amorphous form of Ga2O3, Ga atom (bonded to 6 O; 4.00 Å from the defect) at an O vacancy (charge 0; the missing O was bonded to 3 Ga; nearest metals Ga at 1.4 Å, Ga at 1.5 Å, Ga at 2.3 Å, Ga at 3.2 Å and Ga at 3.6 Å); DFT-r2SCAN (remark: not checked against measurements; a learned potential made the glass; with the core hole its sign may differ); Ga 1s binding energy shift without final-state effects, relative to the Ga average in the defect-free film: -0.71 eV; initial-state Ga 1s core-level binding energy shift relative to the same atom in the defect-free structure: -0.36 eV
a-InGaZnO (In:Ga:Zn = 2:1:1), Ga atom (bonded to 4 O; 3.73 Å from the defect) at interstitial H (charge +1; as a hydroxyl; nearest metals Zn at 2.6 Å, In at 2.6 Å, In at 2.6 Å, Zn at 3.0 Å and Ga at 3.0 Å); DFT-r2SCAN (remark: not checked against measurements; a learned potential made the glass; without the cell's charged background, about 0.2 eV higher per unit of positive charge; with the core hole its sign may differ); Ga 1s binding energy shift without final-state effects, relative to the Ga average in the defect-free film: 0.31 eV; initial-state Ga 1s core-level binding energy shift relative to the same atom in the defect-free structure: 0.08 eV
a-InGaZnO (In:Ga:Zn = 4:2:3), Ga atom (bonded to 4 O; 3.22 Å from the defect) at interstitial H (charge -1; as a hydroxyl; nearest metals Zn at 2.3 Å, Ga at 2.5 Å, Zn at 2.6 Å, In at 2.8 Å and Zn at 2.9 Å); DFT-r2SCAN (remark: not checked against measurements; a learned potential made the glass; it may ionize in a larger cell; metals trap two of the electrons, and in HSE06 such forms are almost never as stable as charge +1; includes a lasting rearrangement of the glass; without the cell's charged background, about 0.2 eV higher per unit of positive charge; with the core hole its sign may differ); Ga 1s binding energy shift without final-state effects, relative to the Ga average in the defect-free film: -0.26 eV; initial-state Ga 1s core-level binding energy shift relative to the same atom in the defect-free structure: 0.10 eV
amorphous In-Ga-Zn oxide (In:Ga:Zn = 1:1:4), Ga atom (bonded to 4 O; 3.95 Å from the defect) at an O vacancy holding two H (charge +2; as one H on metal and a hydroxyl; the missing O was bonded to 2 Ga and 1 Zn; nearest metals Ga at 1.8 Å, Zn at 1.9 Å, Ga at 2.0 Å, Ga at 3.2 Å and Ga at 3.4 Å); DFT-r2SCAN (remark: not checked against measurements; a learned potential made the glass; without the cell's charged background, about 0.2 eV higher per unit of positive charge; with the core hole its sign may differ); Ga 1s binding energy shift without final-state effects, relative to the Ga average in the defect-free film: 0.11 eV; initial-state Ga 1s core-level binding energy shift relative to the same atom in the defect-free structure: -0.24 eV
amorphous InGaZnO4, Ga atom (bonded to 4 O; 3.91 Å from the defect) at an O vacancy (charge 0; the missing O was bonded to 3 In and 1 Ga; nearest metals In at 1.7 Å, In at 2.2 Å, Ga at 2.2 Å, In at 2.3 Å and Ga at 3.5 Å); DFT-r2SCAN (remark: not checked against measurements; a learned potential made the glass; it may ionize in a larger cell; with the core hole its sign may differ); Ga 1s binding energy shift without final-state effects, relative to the Ga average in the defect-free film: -0.26 eV; initial-state Ga 1s core-level binding energy shift relative to the same atom in the defect-free structure: -0.08 eV
amorphous indium-gallium oxide (1:2 In:Ga), Ga atom (bonded to 5 O; 3.87 Å from the defect) at an O vacancy (charge 0; the missing O was bonded to 2 In and 1 Ga; nearest metals Ga at 1.6 Å, In at 1.9 Å, In at 2.4 Å, Ga at 3.0 Å and Ga at 3.4 Å); DFT-r2SCAN (remark: not checked against measurements; a learned potential made the glass; with the core hole its sign may differ); Ga 1s binding energy shift without final-state effects, relative to the Ga average in the defect-free film: 0.13 eV; initial-state Ga 1s core-level binding energy shift relative to the same atom in the defect-free structure: -0.04 eV
amorphous gallium-zinc oxide (2:1 Ga:Zn), Ga atom (bonded to 4 O; 2.44 Å from the defect) at an O vacancy holding one H (charge -1; as H on metal; the missing O was bonded to 2 Ga and 2 Zn; nearest metals Ga at 1.1 Å, Ga at 1.7 Å, Zn at 2.5 Å, Ga at 3.2 Å and Zn at 3.4 Å); DFT-r2SCAN (remark: not checked against measurements; a learned potential made the glass; metals trap two of the electrons, and in HSE06 such forms are almost never as stable as charge +1; includes a lasting rearrangement of the glass; without the cell's charged background, about 0.2 eV higher per unit of positive charge; with the core hole its sign may differ); Ga 1s binding energy shift without final-state effects, relative to the Ga average in the defect-free film: -0.24 eV; initial-state Ga 1s core-level binding energy shift relative to the same atom in the defect-free structure: -0.26 eV
a-InGaZnO (In:Ga:Zn = 1:3:6), Ga atom (bonded to 4 O; 3.89 Å from the defect) at interstitial H (charge -1; as H on metal; nearest metals Zn at 1.6 Å, Zn at 1.7 Å, Ga at 2.3 Å, Zn at 2.9 Å and Zn at 3.0 Å); DFT-r2SCAN (remark: not checked against measurements; a learned potential made the glass; usually not the lowest form at this charge; without the cell's charged background, about 0.2 eV higher per unit of positive charge; with the core hole its sign may differ); Ga 1s binding energy shift without final-state effects, relative to the Ga average in the defect-free film: -0.12 eV; initial-state Ga 1s core-level binding energy shift relative to the same atom in the defect-free structure: 0.10 eV